When SrO (Fm-3m) is measured, the bulk modulus is 91 GPa (halite, 298 K, isothermal).
Q: What does vdW-DF2 give for B1 strontium monoxide?
A: The K$_{0}$ is 85 GPa.

Task: estimate the PBEsol result for Cr$_{3}$Zn [Cmmm, No. 65].
Answer: K$_{0}$ 222 GPa

Task: estimate the PET-OMat-S (machine-learned potential) result for Nb$_{2}$CoSi$_{3}$ [Cmmm, No. 65].
Answer: K$_{0}$ 157 GPa

Task: estimate the PET-OMat-S (machine-learned potential) result for SnHg$_{2}$STe$_{2}$ [P$\bar{3}$m1, No. 164].
Answer: K$_{0}$ 46 GPa

Q: What does r2SCAN give for A15 V$_{3}$Sn?
A: The K$_{0}$ is 176 GPa.

Q: What does LDA+U give for elpasolite Cs$_{2}$NaInF$_{6}$?
A: The K$_{0}$ is 53 GPa.

Task: estimate the MACE-MPA-0 (machine-learned potential) result for Ba4IrS6 [R-3c].
Answer: K$_{0}$ 36 GPa

Task: estimate the SevenNet-l3i5 (machine-learned potential) result for AgPt$_{7}$ [R$\bar{3}$m, No. 166].
Answer: K$_{0}$ 220 GPa

Q: What does MACE-MPA-0 (machine-learned potential) give for BaPdRuGe2 [I-4m2]?
A: The K$_{0}$ is 65 GPa.

Q: What does r2SCAN give for PtAl [R$\bar{3}$m, No. 166]?
A: The K$_{0}$ is 192 GPa.

Task: estimate the MACE-MPA-0 (machine-learned potential) result for Hg2Cd3Se4Te [Imm2].
Answer: K$_{0}$ 38 GPa

Task: estimate the PET-OMAD-S (machine-learned potential) result for WHf2Si2C5 [R3m].
Answer: K$_{0}$ 183 GPa